{"compound": "gas-phase oxidative addition of SiH2Cl2 to Rh(CH2CHCH2)(CO)2 to form Rh(CH2CHCH2)(SiH2Cl)Cl(CO)2", "method": "ωB97X-D3(BJ)", "q(Rh) (Hirshfeld, reactant 1) [e]": 0.16, "d(Si–Cl) of the reacting bond in the second reactant [Å]": 2.04, "Si-Cl Mayer BO (reacting bond, reactant 2)": 1.18, "q_Hirshfeld(Si) in reactant 2 [e]": 0.35}
{"compound": "gas-phase oxidative addition of H2 to RhCl(CO) to form RhH2Cl(CO)", "method": "ωB97X-D3(BJ)", "q(Rh) (Hirshfeld, reactant 1) [e]": 0.40, "length of the reacting H–H bond in the second reactant [Å]": 0.76, "Mayer bond index of the reacting H–H bond of the second reactant": 1.00}
{"compound": "Rh(acac)(CO) + CH3CH2I → Rh(C2H5)(acac)I(CO) (gas-phase oxidative addition)", "system": "acac: acetylacetonate", "method": "ωB97X-D3(BJ)", "q(Rh) (Hirshfeld, reactant 1) [e]": 0.26, "d(C–I) of the reacting bond in the second reactant [Å]": 2.13, "C-I Mayer BO (reacting bond, reactant 2)": 1.03, "partial atomic charge (Hirshfeld) on the reacting carbon of the second reactant [e]": -0.08}
{"compound": "gas-phase oxidative addition of N2H4 to RhCl(CO) to form Rh(NH2)2Cl(CO)", "method": "ωB97X-D3(BJ)", "q(Rh) (Hirshfeld, reactant 1) [e]": 0.40, "length of the reacting N–N bond in the second reactant [Å]": 1.42, "Mayer bond index of the reacting N–N bond of the second reactant": 1.08, "partial atomic charge (Hirshfeld) on the reacting nitrogen of the second reactant [e]": -0.23}